Computed values

At the PET-OMat-S (machine-learned potential) level, tetragonal BaRuAs (space group P4/nmm) (+1% (001) biaxial strain) shows a strain energy of 2.136 meV atom⁻¹ and an avg. in-plane stress (+ = tension) of 1.175 GPa.
According to rVV10, trigonal Sb₄Se₄BrCl₃ (space group P3m1) (uniaxial strain ε = -3.6% along [11̄00]) has a calculated minimum direct energy gap of 0.763 eV.
According to PBEsol, monoclinic ordered Ga₀.₂₅In₀.₇₅As (space group P2/m) (under 1.5 GPa) has a DOS within ~0.2 eV of E_F of 0.396 states/eV per atom.
At the PBEsol level, tetragonal In₂SnSe (space group I4̄2d) (remark: without LO-TO splitting) shows a highest-frequency Γ mode without LO–TO splitting of 190 cm⁻¹.
According to optB86b-vdW, HfAuAgZn (space group F-43m) (remark: without LO-TO splitting) has a highest-frequency Γ mode without LO–TO splitting of 141 cm⁻¹.
According to r2SCAN, rhombohedral In₄Ga₃P₃As₄ (space group R3m) has a m_h* (harmonic average over directions) of 0.112 m0.
At the EAM (force field) level, tetragonal Zr₄CoPd (space group P4/mmm) shows a softest optical mode frequency at q = 0 (negative if unstable) of 82.25 cm⁻¹.
According to PBEsol, La2Se3 (space group R-3c) has a softest optical mode frequency at q = 0 (negative if unstable) of 44.05 cm⁻¹.